We ran LDA on the (11-20) surface of ilmenite NaSbO3 [R-3] (5.3 Å film) (remark: doubtful: the cells may differ in a second way, such as a distortion that only some of them made, so their differences needn't come from the stated change) and found that its electron affinity is 4.6 eV.
When a (110)-oriented surface of B2 KCl [Pm-3m] (15.9-Å-thick slab) is calculated with LDA, the electron affinity is 1.6 eV. When KCl (Fm-3m) is measured, the electron affinity is 0.413 eV.
When a (11-20)-oriented surface of Zn5Se2Te3 [R3m] (6.4-Å-thick slab) is calculated with PBE, the electron affinity is 3.7 eV.
We ran PBEsol+D3 on an isolated sheet of Al2SeS [R3m] (2L) (remark: doubtful) and found that its electron affinity is 4.1 eV.
We ran PBEsol on a (001)-oriented surface of orthorhombic LaScO3 [Pnma] (5.6-Å-thick slab) and found that its electron affinity is 2.1 eV.
When the (110) surface of zinc-blende SiGe [F-43m] (13.8 Å film, hydrogen-capped) is calculated with PBE, the electron affinity is 3.5 eV.
We ran PBEsol on a (110)-oriented surface of BN [F-43m] (5.1-Å-thick slab) and found that its electron affinity is 4.1 eV. When BN (cubic, F-43m) is measured, the electron affinity is -0.3 eV.
When a (010)-oriented surface of Pb3SSe2 [Immm] (9.1-Å-thick slab) is calculated with r2SCAN, the electron affinity is 3.5 eV.